Computed values

formula	system	method	remark	result
an As vacancy near the interface of HfO2 on GaAs(110)	7.1 Å into the GaAs from interface 1, the upper (110) face of GaAs against HfO2, at a site bonded to 4 Ga	HISS	one site in one model; the defect moves or rebonds away from this site; the same calculation in HSE06 missed its lab check	(-1/-3) charge transition level above the VBM of GaAs 1.11 eV
interstitial H near the pseudomorphic Al0.25Ga0.75As/GaAs(001) interface	7.0 Å from interface 2 on the GaAs side, q = +1: bonded to 1 As and 1 Ga, q = -1: bonded to 1 Ga	HSE	one site in one model; a metastable level; this method missed its lab check	(+1/0) charge transition level above the VBM of GaAs 1.24 eV; energy from the +1/0 defect transition level up to the GaAs CBM 0.01 eV; (+1/0) charge transition level above the VBM of Al0.25Ga0.75As 1.37 eV; energy from the +1/0 defect transition level up to the Al0.25Ga0.75As CBM 0.20 eV